Simulation summary

Crystal & Space group & System & Method & Remark & Result \\
\hline
W$_2$CrSe$_4$Te$_2$ & P3m1, No. 156 & - & r2SCAN+rVV10 & - & direction-averaged hole mass m$_h$ (harmonic mean) 1.582 m₀ \\
SrSbS$_4$ & P$\bar{1}$, No. 2 & -1.5% biaxial strain in the (001) plane & r2SCAN & - & direction-averaged hole mass m$_h$ (harmonic mean) 1.226 m₀; ΔE vs. the undeformed cell 1.949 meV per atom; average in-plane stress (σ$_{xx}$ + σ$_{yy}$)/2 (tensile > 0) -0.774 GPa \\
Na5CuO2Te & P4/mmm & +3.6% shear strain between [100] and [001] & PBEsol & - & direction-averaged hole mass m$_h$ (harmonic mean) 1.181 m₀; ΔE vs. the undeformed cell 0.886 meV per atom; shear stress τ 0.389 GPa \\
Ag$_4$GeS$_8$TiZn$_2$ & C2, #5 & - & r2SCAN & - & direction-averaged hole mass m$_h$ (harmonic mean) 1.249 m₀ \\
KBrCl6 & C2/m & - & r2SCAN & doubtful & direction-averaged hole mass m$_h$ (harmonic mean) 1.501 m₀ \\
Cd$_3$Zn$_2$Te$_5$ & Cm, No. 8 & - & r2SCAN & - & direction-averaged hole mass m$_h$ (harmonic mean) 0.237 m₀ \\
NaLiRaSnS$_4$ & I$\bar{4}$, No. 82 & - & mBJ & doubtful & direction-averaged hole mass m$_h$ (harmonic mean) 1.905 m₀ \\
Ga$_3$N$_2$P & Cmc2$_1$, No. 36 & - & SCAN+rVV10 & - & direction-averaged hole mass m$_h$ (harmonic mean) 0.390 m₀ \\